First-principles data

1. ZB Al0.67Sc0.33N containing 12.5% yttrium (cation basis), relaxed lattice parameters and positions (zero stress), one Al26Sc16Y6N48 SQS, no configurational averaging: r2SCAN+rVV10 (remark: not checked against measurements) a-axis length 4.637 Å
2. Zn+Mo co-substituted rocksalt AlN (cation-site fractions: 12.5% Zn, 4.17% Mo), relaxed lattice parameters and positions (zero stress), one Al40Zn6Mo2N48 SQS, no configurational averaging: r2SCAN+rVV10 (remark: not checked against measurements) a-axis length 4.092 Å
3. Zn-Hf co-doped wurtzite GaN with 25% Zn and 25% Hf on the cation sites, relaxed lattice parameters and positions (zero stress), one Ga24Zn12Hf12N48 SQS, no configurational averaging: LDA (remark: not checked against measurements) a-axis length 3.273 Å, unit-cell edge c 5.160 Å
4. C14 Laves phase ZrRe2: r2SCAN unit cell dimension a 5.273 Å, unit-cell edge length c 8.655 Å [measured: a = 5.262, c = 8.593 Å (MgZn2 type (C14), X-ray diffraction)]
5. rock-salt phase of GaN containing 6.25 at.% Be (cation basis) with a compensating N-site vacancy fraction of 2.08%, relaxed lattice parameters and positions (zero stress), one Ga45Be3N47 SQS, no configurational averaging: r2SCAN+rVV10 (remark: not checked against measurements) a-axis length 4.214 Å
6. polar orthorhombic (Pca21) ZrO2 with B on 6.25% of the cation sites and compensating vacancies on 1.56% of the O sites, relaxed lattice parameters and positions (zero stress), one Zr30B2O63 SQS, no configurational averaging: LDA (remark: not checked against measurements) a-axis length 5.207 Å, b lattice parameter 5.002 Å, unit-cell edge c 5.037 Å
7. layered hexagonal (held flat) GaN with B on 16.7% of the cation sites, clamped to the wurtzite phase's (0001) plane at +1% biaxial strain, one quasi-random Ga40B8N48 cell: PBEsol (remark: not checked against measurements) a-axis length 3.105 Å, unit-cell edge c 5.241 Å
8. planar-constrained hexagonal h-ZnO with 16.7% of the cations replaced by Mg, film constrained in plane to the (0001) net of the wurtzite phase, equibiaxial strain +2%, alloy modeled by one Zn40Mg8O48 SQS: LDA (remark: not checked against measurements) a-axis length 3.259 Å, unit-cell edge c 4.596 Å
9. Li2PdGa in F-43m: r2SCAN unit cell dimension a 6.0458 Å
10. Ca-Zr co-doped wurtzite AlN with 16.7% Ca and 16.7% Zr on the cation sites, (0001) film, +3% epitaxial strain, one Al32Ca8Zr8N48 SQS supercell: LDA (remark: not checked against measurements) a-axis length 3.384 Å, unit-cell edge c 4.891 Å
11. polar orthorhombic (Pca21) HfO2 with Y on 12.5% of the cation sites and F on 6.25% of the anion sites, stress-free, one quasi-random Hf28Y4O60F4 cell: HSE06 (remark: not checked against measurements) a-axis length 5.272 Å, b lattice parameter 5.080 Å, unit-cell edge c 5.117 Å
12. osmium (Os) in P63/mmc, No. 194: r2SCAN unit cell dimension a 2.738 Å, unit-cell edge length c 4.317 Å [measured: a = 2.734, c = 4.32 Å (hcp)]
13. wurtzite ZnO doped with La (8.33% of cation sites), charge-compensated by cation vacancies (4.17% of cation sites), relaxed lattice parameters and positions (zero stress), one Zn42La4O48 SQS, no configurational averaging: r2SCAN (remark: not checked against measurements) a-axis length 3.255 Å, unit-cell edge c 5.308 Å
14. PdAl in P213, No. 198: r2SCAN unit cell dimension a 4.8655 Å [measured: a = 4.867 Å (FeSi type (B20), high-temperature phase)]
15. polar Pca2₁ phase of ZrO2 with 6.25 cat.% Y and 6.25 cat.% Ta, (001) film, 0% epitaxial strain, one Zr28Y2Ta2O64 SQS supercell: PBEsol (remark: not checked against measurements) a-axis length 5.260 Å, b lattice parameter 5.059 Å, unit-cell edge c 5.079 Å
16. wurtzite AlN doped with Si (6.25% of cation sites), charge-compensated by cation vacancies (2.08% of cation sites), (0001) film, -1% epitaxial strain, one Al44Si3N48 SQS supercell: PBEsol (remark: not checked against measurements) a-axis length 3.073 Å, unit-cell edge c 5.005 Å